Simulation summary

compound & system & method & remark & ⁶⁷Zn quadrupole coupling constant (C_Q) [MHz] \\
\hline
amorphous InGaZnO4 (cooled at 3 K/ps) & Zn atom (bonded to 4 O at 1.93 to 1.96 Å), defect-free, quenched sample 1 & r2SCAN with semicore states & such values missed their lab check; a learned potential made the glass; the sign means little, as η is near 1 & -14.8 \\
amorphous In-Ga-Zn oxide (In:Ga:Zn = 1:1:4) & Zn atom (bonded to 4 O at 1.90 to 2.10 Å) (the higher in coupling of 2 such), defect-free, quenched sample 2 & LAK on r2SCAN geometries & such values missed their lab check; a learned potential made the glass & 30.3 \\